[PBEsol] TaSn3Se8, 2D slab, +1% in-plane biaxial strain: total energy per atom referenced to zero strain = 1.915 meV per atom, mean in-plane 2D stress (positive = tensile) = 0.742 N/m
[PBE] Nb3Mo3PtAl in Pmm2, (100)-plane biaxial strain: -2.25%, cell clamped out of plane: electronic density of states near the Fermi level (within about 0.2 eV) = 1.064 states/eV per atom